Simulation summary

| Compound | Symmetry | Case | Theory | Remark | Result |
|---|---|---|---|---|---|
| Ag1 In1 | No. 156 | +0.8% [0001] uniaxial strain | DFT (LDA) | doubtful | density of states within about 0.2 eV of the Fermi level 0.333 states/eV per atom |
| CoPt2PdSi4 | Pm | - | DFT-r2SCAN | - | density of states within about 0.2 eV of the Fermi level 0.267 states/eV per atom |
| Co2 Cu1 Ni1 | No. 156 | in the IrCo2Ni lattice | DFT-PBEsol | doubtful | density of states within about 0.2 eV of the Fermi level 0.846 states/eV per atom; spin polarisation near the Fermi level -58.77 % |
| Hg1 P2 Ru1 | No. 160 | at a pressure of 3 GPa | revPBE | - | density of states within about 0.2 eV of the Fermi level 0.742 states/eV per atom; mean Fermi velocity 3.964 10⁵ m/s |
| La1 Te6 Y1 | No. 38 | +0.8% (001) biaxial strain | optB88-vdW | doubtful | density of states within about 0.2 eV of the Fermi level 0.267 states/eV per atom |
| ordered Mg0.5Hg0.5S | No. 123 | - | revPBE+D3(BJ) | - | density of states within about 0.2 eV of the Fermi level 0.211 states/eV per atom; mean Fermi velocity 5.536 10⁵ m/s |
| ordered W0.5Mo1.5NiPt | No. 25 | - | DFT-PBE | - | density of states within about 0.2 eV of the Fermi level 0.806 states/eV per atom |
| Al1 Ni2 Sb1 | No. 99 | +3% (100) biaxial strain | DFT-PBE | - | density of states within about 0.2 eV of the Fermi level 0.390 states/eV per atom; mean Fermi velocity 4.987 10⁵ m/s; mean in-plane stress, positive in tension 2.014 GPa |